First-principles data

Cd4S2SeTe (space group C2)
functional: B3LYP
remark: doubtful: it includes the strain energy of another functional's geometry
energy relative to the ordered P-4m2 structure: -4.246 meV atom⁻¹

Ca2Al3Ga5 (space group P2)
functional: DFT (LDA)
remark: doubtful: it includes the strain energy of another functional's geometry
energy relative to the ordered C222 structure: 60.18 meV atom⁻¹

Ti2Rh (space group I4/mmm), +3% uniaxial deformation along [001]
functional: hybrid DFT (HSE06)
density of states within about 0.2 eV of the Fermi energy: 0.344 states/eV per atom
avg. Fermi velocity vF: 5.428 10⁵ m/s
strain energy: 8.586 meV atom⁻¹
tension-positive uniaxial stress: 5.758 GPa

NbCu2Al (space group Fm-3m)
functional: DFT (LDA)
atomic volume: 13.4 Å³/atom

Mg3Ga2P4 (space group C2/c), at 6 GPa
functional: evGW0@r²SCAN
calculated direct band gap: 1.785 eV

LiNbRhIn (space group F-43m)
functional: MS0
harmonic average of the effective mass of holes over crystal directions: 0.317 m₀

Ag2AuSn4 (space group C2/m)
functional: DFT-PBEsol
atomic volume: 23.5 Å³/atom

In2MnZnF6 (space group Fm-3m)
functional: DFT (r2SCAN)
μ_orb of the most magnetic element: 0.001 μB
Voigt-Reuss-Hill Poisson ratio ν_VRH: 0.370
vL (polycrystal): 4.569 km/s
transverse wave speed cT in a polycrystalline solid: 2.075 km/s
Debye temperature (elastic): 285.4 K